First-principles data

## amorphous SiO2 with 4.1 OH per nm², reaction O-H* + SiH4 → O-SiH3* + H2 (first ligand exchange), 1.45 nm² cell
ωB97M-V//r2SCAN+rVV10 with a CCSD(T) cluster correction results
remark: not checked against measurements; one patch of a glass that a learned potential made
adsorption energy before reaction (negative if bound): -0.36 eV
reaction energy (from the separated reactants to the separated products): -0.88 eV
reaction energy (from the separated reactants to the adsorbed products, before desorption): -0.91 eV
desorption energy of the gaseous product: 0.04 eV

## unpassivated, adsorbate-free Si(001) surface, 2×1, reaction H2S(g) → SH* + H* (dissociative adsorption) at the two atoms of one dimer (bare Si and bare Si), cell cross-section 2.36 nm² parallel to the surface
rev-vdW-DF2//r2SCAN+rVV10 results
remark: not checked against measurements
adsorption energy before reaction (negative if bound): -0.93 eV
reaction energy (from the separated reactants to the product): -2.41 eV